First-principles data

| compound | symmetry | theory | total energy with respect to the I4̄m2-ordered phase [meV atom⁻¹] |
|---|---|---|---|
| RbNaCdTe₂ | P2/c, #13 | MACE-MPA-0 (machine-learned potential) | -15.19 |